First-principles data

According to DFT (PBEsol), Al7N3Sb4 (#146) (remark: doubtful) has a CBM effective mass of 0.11 m_0. At the HSE06 hybrid DFT level, CuGaMg2S4 (#82) shows a CBM effective mass of 0.25 m_0. According to mBJ, AlCdPSe (#160) has a CBM effective mass of 0.19 m_0. According to SCAN+rVV10, wolframite-type MgMoO4 (P2/c) has a CBM effective mass of 1.77 m_0. At the TASK level, Hg3PbTe4 (#215) shows a CBM effective mass of 0.24 m_0. At the LAK level, AuCuGa2O4 (#187) shows a CBM effective mass of 0.44 m_0. According to AM05+U, OSb2Sr2Zn2 (#194) has a CBM effective mass of 0.25 m_0. At the SG4 level, CuGa3P2Te2 (P-4m2) (remark: doubtful: the gap is so narrow that the bands may be inverted) shows a CBM effective mass of 0.11 m_0. At the HSE06 hybrid DFT level, As5Ga2In3 (#44) shows a CBM effective mass of 0.03 m_0. Measurements on Ga0.4In0.6As (alloy, F-43m) find an electron mass of 0.038 m_e (300 K, n-type, n = 1e18 to 1e19 cm-3, infrared reflectivity). According to DFT (PBEsol), BiKLi2 (#59) has a CBM effective mass of 0.10 m_0. At the rVV10 level, NbOI2 (C2/m) (remark: doubtful) shows a CBM effective mass of 0.52 m_0. At the mBEEF level, Bi3ScSe6 (#160) shows a CBM effective mass of 0.22 m_0.